DFT results

At the r2SCAN meta-GGA level, bcc Mo Σ5 (310)[001] symmetrical tilt grain boundary with Ar impurity (area per solute atom of 0.78 nm²) (remark: not checked against measurements) shows a free-surface segregation energy, ΔE_seg^FS, relative to substitutional solute in bulk Mo, for the lowest-energy site on either fracture surface (negative = segregation favored) of -8.62 eV.